DFT results

* rhombohedral CoPt2Ni2 (R3m), (11-20) surface, 9.2-Å-thick slab: PBEsol surface energy γ 2.27 J/m²
* orthorhombic Sr2CaP4 (Fdd2), (010) surface, 4.3-Å-thick slab: HSE06 surface energy γ 0.54 J/m²
* tetragonal Ti4Fe5Ga (P4/mmm), (110) surface, 8.2-Å-thick slab: PET-OMat-S (machine-learned potential) surface energy γ 2.31 J/m²
* tetragonal Cu5GaAl2 (I4/mmm), (100) surface, 4.2-Å-thick slab: PBEsol surface energy γ 1.24 J/m²
* tetragonal Sr2TcO4 (I4/mmm), (001) surface, 12.8-Å-thick slab: LDA (remark: doubtful: it includes the strain energy of another functional's geometry) surface energy γ 0.95 J/m²
* tetragonal In2AlPSb2 (I-4m2), (100) surface, 8.8-Å-thick slab: r2SCAN+D4 surface energy γ 0.64 J/m²
* rhombohedral BaSr2Cu (R-3m), (11-20) surface, 4.3-Å-thick slab: HSE06 (remark: doubtful: it includes the strain energy of another functional's geometry) surface energy γ 0.43 J/m²
* MgY2Cu2 (P4/mbm), (100) surface, 11.4 Å film: PBEsol surface energy γ 1.34 J/m²
* orthorhombic BaZnInGa2 (Imm2), (100) surface, 11.3-Å-thick slab: PET-OMAD-S (machine-learned potential) surface energy γ 0.68 J/m²
* tetragonal RuRh2Co (P4/mmm), (110) surface, 5.6-Å-thick slab: r2SCAN (remark: doubtful) surface energy γ 2.69 J/m²
* trigonal Pd4Cu3Al2 (P-3m1), (10-11) surface, 9.9-Å-thick slab: PET-OMat-S (machine-learned potential) surface energy γ 1.70 J/m²
* monoclinic ordered Hf0.5Zr0.5O2 (Pc), (010) surface, 5.0-Å-thick slab: PBEsol surface energy γ 1.71 J/m²